the reaction Mo(cyclo[CCHCHCHCHCH])* → Mo* + cyclo[CCHCHCHCHCH]* on Si-terminated Mo5Si3(110) was studied in rev-vdW-DF2 (remark: this method missed its lab check; DFT didn't follow the whole path; the saddle is mainly another motion than the bond's breaking), where its activation energy (E_a) relative to the adsorbed reactant state equals 2.29 eV. cleavage of AlHCl2* into AlCl2* + H* on a D0₂₃ ZrAl3(110) slab terminated by Al was studied in RPBE//rev-vdW-DF2, where its activation energy (E_a) relative to the adsorbed reactant state equals 0.28 eV and its transition-state energy relative to the gas-phase reactant equals -1.22 eV. H2(ads) → 2 H(ads) on Si-terminated NiSi2(111), Si precoverage 13.0 nm⁻² (simulation cell of 1.15 nm² in the surface plane) was studied in RPBE//rev-vdW-DF2 (remark: the surface itself rearranges), where its activation energy (E_a) relative to the adsorbed reactant state equals 0.75 eV, its activation energy of the reverse reaction from the separately adsorbed products equals 1.30 eV and its transition-state energy relative to the gas-phase reactant equals 0.77 eV. H transfer from adsorbed SiHF to the Ni/Si-terminated NiSi(010) surface (unit cell with b < a < c) to give SiF* and H* was studied in optB88-vdW//rev-vdW-DF2 (remark: the same calculation in rev-vdW-DF2 missed its lab check), where its activation energy (E_a) relative to the adsorbed reactant state equals 0.37 eV. the reaction Rh(EtCp)(cod)* → Rh(cyclo[CH2CH2CHCHCH2CHCHCH])(EtCp)* + H* on Rh(211) (cod: 1,5-cyclooctadiene) was studied in r2SCAN+rVV10//rev-vdW-DF2 (remark: the same calculation in rev-vdW-DF2 missed its lab check; an adsorbate's ring lies on the surface, and has nearly left its metal; the slab's lower magnetic state isn't used), where its activation energy (E_a) relative to the adsorbed reactant state equals 0.53 eV. the reaction RuCp2* → Ru(cyclo[CCHCHCHCH])(Cp)* + H* on Ru(10-15) precovered with 11.8 H per nm² (simulation cell of 1.69 nm² in the surface plane) was studied in RPBE//rev-vdW-DF2 (remark: an adsorbate's ring lies on the surface, and has nearly left its metal; the reactant is unbound in this method, so this means little), where its activation energy (E_a) relative to the adsorbed reactant state equals 0.52 eV. Within r2SCAN+rVV10//rev-vdW-DF2, the reaction Al(C2H5)(dmap)* → Al(dmap)* + C2H5* on Al/Cu-terminated η2-CuAl(001) (axes b < c < a) (dmap: 1-dimethylamino-2-propoxide) (remark: the same calculation in rev-vdW-DF2 missed its lab check) is found to have an activation energy (E_a) relative to the adsorbed reactant state of 0.81 eV. the dissociation of adsorbed Al(CH3)2Cl into adsorbed Al(CH3)2 and Cl on Al/Ir-terminated IrAl(110) with 3.9 preadsorbed Al atoms per nm² (simulation cell of 1.02 nm² in the surface plane) was studied in optB88-vdW//rev-vdW-DF2 (remark: the same calculation in rev-vdW-DF2 missed its lab check on clean surfaces' barriers; it may split as it lands), where its activation energy (E_a) relative to the adsorbed reactant state equals 0.38 eV. Within RPBE//rev-vdW-DF2, the reaction Ir(CH2CHCH2)(CO)3* → Ir(CH2CHCH)(CO)3* + H* on Ir(211) precovered with 7.7 CO per nm² (1.82 nm² cell) (remark: an adsorbed state may be short-lived; it may split as it lands; only an estimate, as no saddle converged; the reactant is unbound in this method, so this means little) is found to have an activation energy (E_a) relative to the adsorbed reactant state of 0.88 eV. the reaction Sc(Me-amd)3* → Sc(CH3NC(CH3)NCH2)(Me-amd)2* + H* on Al/Sc-terminated Al3Sc(111) precovered with 6.9 CH3 per nm² (2.03 nm² cell, Me-amd: N,N'-dimethylacetamidinate) was studied in rev-vdW-DF2 (remark: this method missed its lab check on clean surfaces' barriers), where its activation energy (E_a) relative to the adsorbed reactant state equals 1.50 eV and its transition-state energy relative to the gas-phase reactant equals 0.63 eV. SiH2I2* → SiH2I* + I* on Mo3Si(110), Si-terminated, 3.0 CO nm⁻² precoverage (simulation cell of 1.35 nm² in the surface plane) was studied in rev-vdW-DF2 (remark: this method missed its lab check on clean surfaces' barriers; it may split as it lands), where its activation energy (E_a) relative to the adsorbed reactant state equals 0.16 eV. cyclo[CH(SiI)CHCHCHCH](ads) → cyclo[CH(Si)CHCHCHCH](ads) + I(ads) on Si-terminated HfSi(210) (axis convention b < c < a) was studied in RPBE//rev-vdW-DF2, where its activation energy (E_a) relative to the adsorbed reactant state equals 0.26 eV. the dissociation of adsorbed CH3CCHC(CH3)O into adsorbed CH3CCHCCH3 and O on the Co/Si-terminated CoSi2(110) surface was studied in RPBE//rev-vdW-DF2, where its activation energy (E_a) relative to the adsorbed reactant state equals 0.77 eV. Within RPBE//rev-vdW-DF2, *HCOOH → *COOH + *H on CO*-precovered Mo(321), 9.0 CO* nm⁻² (simulation cell of 1.11 nm² in the surface plane) (remark: the surface itself rearranges; the layer has a lower arrangement that the search missed; the layer rearranges into a higher form than its reference, and a lower one may exist; the search may have missed a lower arrangement of the layer) is found to have an activation energy (E_a) relative to the adsorbed reactant state of 0.36 eV. the reaction Si2H6* → 2 SiH3* on Co/Si-terminated CoSi(100) precovered with 3.2 Me-amd per nm² (1.56 nm² cell, Me-amd: N,N'-dimethylacetamidinate) was studied in optB88-vdW//rev-vdW-DF2 (remark: the same calculation in rev-vdW-DF2 missed its lab check on clean surfaces' barriers; it may split as it lands; the layer has a lower arrangement that the search missed; the saddle has no imaginary mode on a rigid slab), where its activation energy (E_a) relative to the adsorbed reactant state equals 0.30 eV. breakdown of Ti(HBr)NBr already adsorbed on N/Ti-terminated TiN(100) into TiNBr* and HBr* was studied in r2SCAN+rVV10//rev-vdW-DF2 (remark: the same calculation in rev-vdW-DF2 missed its lab check; freeing the products takes more than this barrier; a reactant or product has no intact minimum), where its activation energy (E_a) relative to the adsorbed reactant state equals 0.12 eV. the reaction SiH3CH3* → SiH2CH3* + H* on Si-terminated PtSi(011) (axes b < a < c) precovered with 3.8 CH2CHCH2 per nm² (simulation cell of 1.58 nm² in the surface plane) was studied in RPBE//rev-vdW-DF2 (remark: the reactant is unbound in this method, so this means little), where its activation energy (E_a) relative to the adsorbed reactant state equals 1.39 eV. the reaction SiH3CH3* → CH3* + SiH3* on Si-terminated tetragonal WSi2(112) precovered with 4.8 CH3 per nm² (simulation cell of 1.24 nm² in the surface plane) was studied in RPBE//rev-vdW-DF2 (remark: the surface itself rearranges; the layer rearranges into a higher form than its reference, and a lower one may exist; DFT didn't follow the whole path; further bonds break past the saddle; the reactant is unbound in this method, so this means little), where its activation energy (E_a) relative to the adsorbed reactant state equals 2.79 eV. the reaction Ti(N(CH3)2)3(Cp)* → Ti(N(CH3)2)3* + (Cp)* on Si-terminated C49-TiSi2(021) (axes a < c < b) was studied in rev-vdW-DF2 (remark: this method missed its lab check; only an estimate, as no saddle converged), where its activation energy (E_a) relative to the adsorbed reactant state equals 0.83 eV and its transition-state energy relative to the gas-phase reactant equals -0.39 eV. the surface reaction SiCl3* → SiCl2* + Cl* on nickel-terminated δ-Ni2Si(100) (axes b < a < c) precovered with 13.4 silicon atoms/nm² (simulation cell of 1.05 nm² in the surface plane) was studied in rev-vdW-DF2 (remark: this method missed its lab check on clean surfaces' barriers; the surface itself rearranges; the barrier may be too high, as the path starts above the reactants' lowest state; the saddle has no imaginary mode on a rigid slab), where its activation energy (E_a) relative to the adsorbed reactant state equals 0.58 eV. the step SiI3N(CH3)2* → N(CH3)2* + SiI3* on the tetragonal polymorph of MoSi2, (110) facet, Mo/Si-terminated was studied in rev-vdW-DF2 (remark: this method missed its lab check), where its activation energy (E_a) relative to the adsorbed reactant state equals 1.08 eV and its transition-state energy relative to the gas-phase reactant equals -1.80 eV. the reaction Al(Me-amd)I* → AlI* + Me-amd* on Al-terminated NiAl(100) (Me-amd: N,N'-dimethylacetamidinate) was studied in rev-vdW-DF2 (remark: this method missed its lab check), where its activation energy (E_a) relative to the adsorbed reactant state equals 0.63 eV. Within r2SCAN+rVV10//rev-vdW-DF2, CNH* → CN* + H* on Pt(111) (remark: the same calculation in rev-vdW-DF2 missed its lab check) is found to have an activation energy (E_a) relative to the adsorbed reactant state of 1.02 eV. the reaction cyclo[CH(O)CHCHCHCH]* → (Cp)* + O* on Cu(111) was studied in r2SCAN+rVV10//rev-vdW-DF2 (remark: the same calculation in rev-vdW-DF2 missed its lab check), where its activation energy (E_a) relative to the adsorbed reactant state equals 0.52 eV. Within RPBE//rev-vdW-DF2, the reaction RuCp2* → Ru(cyclo[CCHCHCHCH])(Cp)* + H* on Al/Ru-terminated RuAl(110) (remark: the reactant is unbound in this method, so this means little) is found to have an activation energy (E_a) relative to the adsorbed reactant state of 0.44 eV. the reaction Cu(P(CH3)3)(Cp)* → Cu(cyclo[CCHCHCHCH])(P(CH3)3)* + H* on Al-terminated θ-CuAl2(001) precovered with 6.6 CH3 per nm² (simulation cell of 1.83 nm² in the surface plane) was studied in rev-vdW-DF2 (remark: this method missed its lab check on clean surfaces' barriers; the surface itself rearranges; the layer rearranges into a higher form than its reference, and a lower one may exist), where its activation energy (E_a) relative to the adsorbed reactant state equals 1.07 eV. SiH2Cl2(ads) → SiH2Cl(ads) + Cl(ads) on Si-terminated RhSi(011), MnP structure with axes b < a < c, at an F precoverage of 10.1 nm⁻² (simulation cell of 1.58 nm² in the surface plane) was studied in rev-vdW-DF2 (remark: this method missed its lab check on clean surfaces' barriers; the surface itself rearranges; the layer rearranges into a lower form than its reference; the layer has a lower arrangement that the search missed; counts from the reactant's rearranged layer; the top may be too high, as its layer is in a higher form than the reactant's; may include a further rebuilding of the surface; only an estimate, as no saddle converged), where its activation energy (E_a) relative to the adsorbed reactant state equals 0.45 eV. the reaction Hf(cyclo[CCHCHCHCH])Cl* → Hf(cyclo[CCHCHCHCH])* + Cl* on Hf/N-terminated HfN(100) was studied in rev-vdW-DF2 (remark: this method missed its lab check), where its activation energy (E_a) relative to the adsorbed reactant state equals 1.21 eV.